{"compound": "adsorbate-free Co (0001) facet", "system": "surface Co atom (bonded to 9 Co, and to Cl of the adsorbate; 0.1 Å above the adsorbate-free surface's top heavy atom; one of 3 alike) beside reacted AlMe2Cl (split into CH3Al (on Co), CH3 (on Co) and Cl (on Co)), coverage 1.19 per nm²", "method": "r²SCAN+rVV10", "remark": "other products may be lower", "lower end of the Co–Co bond-length range [Å]": 2.42, "length of the longest cobalt–cobalt bond [Å]": 2.52, "interatomic distance of the Co-Cl bond (substrate to adsorbate) [Å]": 2.34}